First-principles data

formula & symmetry & case & theory & remark & result & measured \\
\hline
Ba$_5$CoMn$_3$O$_{11}$ & R3m, rhombohedral & - & r2SCAN & - & ρ$_{calc}$ 5.34 g/cm3; atomisation energy per atom 5.20 eV atom⁻¹ & - \\
Hg7Mn3F20 & R-3m & - & r2SCAN+U & - & average volume per atom 13 Å3/atom & - \\
CsCl-type SrTe & Pm-3m, cubic & - & AFQMC on cohesion (against r2SCAN+rVV10) & - & AFQMC correction to the cohesive energy -0.25 eV atom⁻¹ & - \\
cubic K$_2$LiAlH$_6$ & - & - & r2SCAN & - & ρ$_{calc}$ 1.67 g/cm3; formation energy ΔE$_{cp}$ relative to the most competing phases 7 meV per atom; atomisation energy per atom 2.45 eV atom⁻¹ & K2LiAlH6 (R-3m): density = 1.571 g/cm³ \\
AuTl & P63/mmc & - & r2SCAN & - & net magnetization 0.0 Bohr magnetons per atom & - \\
K$_2$Fe$_5$O$_{10}$ & R3, rhombohedral & - & r2SCAN+U & - & net magnetization 0.0 Bohr magnetons per atom & - \\
NaCoSnO4 & P-6 & - & r2SCAN & - & ρ$_{calc}$ 5.98 g/cm3; formation energy ΔE$_{cp}$ relative to the most competing phases 77 meV per atom & - \\
EuIrGa & Pnma, orthorhombic & - & r2SCAN & - & modulus of rigidity (G) 25 GPa; tensile modulus 69 GPa & - \\
Ni$_3$Cr$_2$O$_8$ & R-3m, rhombohedral & - & r2SCAN+U & - & average volume per atom 10 Å3/atom & - \\
CaMnN & P4$_2$/mmc, tetragonal & - & r2SCAN & - & average volume per atom 16 Å3/atom & - \\
AgGa$_3$Te$_5$ & P1, triclinic & - & HSE06 & - & formation enthalpy -0.4 eV atom⁻¹ & - \\
YOsB$_2$ & Pnma, orthorhombic & nonmagnetic calculation & r2SCAN & - & formation enthalpy -0.6 eV atom⁻¹ & - \\
LaAgCdSb$_2$ & P3m1, trigonal & - & r2SCAN+rVV10 & - & formation enthalpy -0.6 eV atom⁻¹ & - \\
Mn$_2$Co$_2$NiSn & P-3m1, trigonal & - & PBE & - & ρ$_{calc}$ 8.50 g/cm3; atomisation energy per atom 4.35 eV atom⁻¹; density of states at the Fermi energy 0.28 per eV per atom & - \\
HoNiSi & Pnma, orthorhombic & - & r2SCAN & 4f levels left out & calculated E$_{gap}$ 0.0 eV & - \\
La$_3$Sn$_5$ & Cmcm, orthorhombic & - & PBE & - & average volume per atom 30 Å3/atom & - \\
Heusler Fe$_2$VAl & - & pair: Al V & a learned potential & - & lowest two-atom swap energy from a machine-learned potential (MLIP-relaxed cells, no DFT relaxation) 0.81 eV; machine-learned potential energy difference, lowest competing ordering minus the given structure, in cells relaxed by that potential and not by DFT (smallest cells, or any size if clearly below that structure) 30 meV per atom & - \\
LiMgAuSn & F-43m, cubic & - & r2SCAN & - & ρ$_{calc}$ 7.75 g/cm3; atomisation energy per atom 2.86 eV atom⁻¹; density of states at the Fermi energy 0.30 per eV per atom & - \\
Gd2NiRuO6 & P21/c & - & r2SCAN+U & - & max. AM spin splitting 0.16 eV; average altermagnetic (AM) splitting of opposite-spin bands 0.041 eV; E(lowest non-altermagnetic order) − E(lowest altermagnetic order) 1.1 meV per magnetic atom & - \\
Ba$_3$CoO$_3$I$_2$ & P-6m2, hexagonal & - & r2SCAN+U & - & calculated direct band gap 2.84 eV & - \\
TaWB$_4$ & P-6m2, hexagonal & - & r2SCAN & - & formation enthalpy -0.3 eV atom⁻¹ & - \\
matlockite-type BaClF & - & - & derived from diffusion Monte Carlo on cohesion (with LDA's fixed nodes, against r2SCAN) & - & DMC lowering of the cohesive energy -0.02 eV atom⁻¹ & - \\
TaMnB & Pnma, orthorhombic & - & r2SCAN & - & average volume per atom 11 Å3/atom & - \\
ScFe$_2$Co$_3$ & P6/mmm, hexagonal & - & r2SCAN & - & largest atomic magnetic moment 2.80 μ_B; magnetization 1.39 T; absolute DOS spin polarization at E$_F$ 48 %; magnetic energy difference ΔE = E$_{other}$ − E$_{FM}$ (lowest-energy other order) 163 meV per magnetic atom & - \\